With r2SCAN-D4//ωB97X-D3(BJ), we obtain for electron-impact ion-pair formation from gas-phase NbF3Cl2 giving NbF2Cl2⁺ and F⁻ (remark: not checked against measurements) a minimum energy thermochemically required for the reaction at 0 K of 9.65 eV.

With scalar-relativistic r2SCAN, we obtain for a two-atom system of uncharged N and Cl in free space (μ < 0 if Cl is δ−, lowest-energy electronic solution found) a permanent dipole moment (PDM) at R = 0.35 Å of -4.63 D, a permanent dipole moment (PDM) at R = 0.4 Å of -4.57 D, a permanent dipole moment (PDM) at R = 0.45 Å of -4.55 D, a permanent dipole moment (PDM) at R = 0.5 Å of -4.56 D, a permanent dipole moment (PDM) at R = 0.6 Å of -2.64 D and a permanent dipole moment (PDM) at R = 0.7 Å of -0.05 D.